DFT results

compound & symmetry & system & experiment & theory & result \\
\hline
Be$_{2}$GaPN$_{4}$ & I$\bar{4}$2m & - & - & r²SCAN & ρ 4.24 g/cm³; energy relative to the most stable decomposition products 10 meV atom⁻¹; cohesive energy of the solid 5.17 eV per atom \\
Hg$_{3}$Au$_{2}$Ir$_{3}$Te$_{6}$ & Cmcm & - & - & r²SCAN & total magnetic moment per atom 0.00 Bohr magnetons per atom \\
LiYH4 & P2/c & - & - & r²SCAN & ρ 2.56 g/cm³; energy relative to the most stable decomposition products 103 meV atom⁻¹; cohesive energy of the solid 3.04 eV per atom \\
K2NiF4-type calcium orthogermanate & - & (101) face & - & r2SCAN+rVV10 & specific surface energy 1.46 J/m² \\
NaBiTe$_{2}$ & R$\bar{3}$m & - & - & r2SCANh & average volume per atom 32.8 Å³/atom \\
NiPdAs$_{4}$ & P2$_{1}$/c & - & - & r2SCAN+rVV10 & bulk modulus B 129 GPa \\
YAl2Ge2 & P-3m1 & (0001) surface & - & r²SCAN & specific surface energy 0.81 J/m² \\
PtCu$_{2}$Zn & P4/mmm & - & - & r²SCAN & calculated band gap 0.00 eV \\
Fe$_{6}$Ru$_{7}$Ga & R$\bar{3}$ & - & - & r²SCAN & ρ 10.08 g/cm³; energy relative to the most stable decomposition products 34 meV atom⁻¹; cohesive energy of the solid 5.38 eV per atom; electronic density of states at the Fermi level N(E$_{F}$) 0.68 per eV per atom \\
CsCu$_{4}$P$_{2}$ & R$\bar{3}$m & - & - & r²SCAN & shear modulus 28 GPa; elastic modulus (E) 75 GPa \\
NiPtGe2 & Pmn21 & (012) surface, no spin & - & r²SCAN & specific surface energy 1.32 J/m² \\
Sc$_{4}$Ir$_{5}$Ga & P4/mmm & (105) face & - & r²SCAN & specific surface energy 1.99 J/m² \\
Sc$_{2}$Nb$_{2}$AlC$_{2}$Br & P6$_{3}$/mmc & - & - & r²SCAN & ρ 5.44 g/cm³; energy relative to the most stable decomposition products 80 meV atom⁻¹; cohesive energy of the solid 5.98 eV per atom; electronic density of states at the Fermi level N(E$_{F}$) 0.23 per eV per atom \\
SnGe$_{4}$ & I4$_{1}$/a & - & - & HSE06 & calculated direct band gap 0.44 eV; calculated band gap in the presence of spin-orbit coupling 0.31 eV \\
β-sodium borohydride & P4$_{2}$/nmc & - & NaBH4 (Fm-3m): formation enthalpy -188.6 kJ/mol (298 K) & r2SCAN+rVV10 & enthalpy of formation -0.39 eV per atom \\
NbPd$_{2}$Pt & I$\bar{4}$m2 & - & - & r²SCAN & shear modulus 98 GPa; elastic modulus (E) 259 GPa \\